Calculated properties

Hf4S2Se3Te3 (space group No. 156), Ta(Hf) (site 3 of 4), on 1 of 12 sublattice sites / PBE+D3(BJ) (remark: doubtful) / density of states within about 0.4 eV of the Fermi level 0.257 states/eV per atom